At the HISS level, the Al_Si–H_i pair in 4H-silicon carbide (at the k site of Si, total magnetic moment 1 μ_B for q = -1 and 0 μ_B for q = -2) (remark: one charge is never the lowest (negative U); the pair isn't bound at some charges; such values missed their lab check) shows a 0 K emission peak width (FWHM) for capture of a CBM electron by the -1 charge state of 0.62 eV and a PL FWHM (0 K, hole capture, initial charge -2) of 0.52 eV.
At the HSE06 hybrid DFT level, S on N's site next to a vacancy of Ga in wurtzite GaN [P63mc] (net spin 2 μB at charge 0 and 1 μB at charge -1) (remark: such values missed their lab check) shows a 0 K emission peak width (FWHM) for capture of a CBM electron by the 0 charge state of 0.41 eV and a PL FWHM (0 K, hole capture, initial charge -1) of 0.37 eV.
According to r2SCAN meta-GGA, the Si_Y defect in cubic yttrium(III) oxide (Y site type: 6 × O at mean 2.28 Å, spin polarization 0 μB at q = -1 and 1 μB at q = -2, metastable minimum used for q = -2) (remark: it has rearranged away from the named sites; one charge would lose its carrier to a band; the host also self-traps holes; such values missed their lab check) has a PL FWHM (0 K, hole capture, initial charge -2) of 0.53 eV.
At the HSE06 hybrid DFT level, the Tc_Al defect in α-aluminium oxide [R-3c] (spin magnetic moments of 2 and 1 μB in charge states 0 and -1, respectively) (remark: such values missed their lab check) shows a 0 K emission peak width (FWHM) for capture of a CBM electron by the 0 charge state of 0.72 eV and a PL FWHM (0 K, hole capture, initial charge -1) of 0.72 eV.